{"formula": "Mn2PrGe2", "sg": "I4/mmm", "xc": "MS1", "net magnetic moment [μB per atom]": 1.32, "experiment": "saturation moment per atom = 1.18 μB (single crystal, 0 K, magnetization)"}
{"formula": "Pd3Mg2Si", "sg": "R-3m", "xc": "SevenNet-l3i5 (machine-learned potential)", "remark": "without LO-TO splitting", "highest zone-center phonon frequency [cm⁻¹]": 380}
{"formula": "Cu4AlTa", "sg": "F-43m", "xc": "HSE06", "density of states within about 0.2 eV of the Fermi level [states/eV per atom]": 0.690}
{"formula": "Hf5Pt3", "sg": "P-4m2", "case": "on the lattice of Ti5Pt3", "xc": "r2SCAN", "mean distance to the nearest neighbour [Å]": 2.557, "mean distance from the Hf site to its first shell of neighbours [Å]": 2.562}
{"formula": "KAsS2", "sg": "P-3m1", "xc": "LDA", "formation energy [eV per atom]": -0.69}
{"formula": "Ga2In2STeSe2", "sg": "Pm", "xc": "r2SCAN+D3(BJ)", "mean electron effective mass [electron masses]": 0.18}
{"formula": "SnHgAg2S2Se2", "sg": "Fmm2", "case": "+1.2% biaxial strain in the (001) plane", "xc": "rVV10", "energy relative to the unstrained cell [meV/atom]": 0.793, "mean in-plane stress, positive in tension [GPa]": 0.393}
{"formula": "InAgMgSe3", "sg": "Cm", "xc": "r2SCAN", "computed band gap [eV]": 0.67}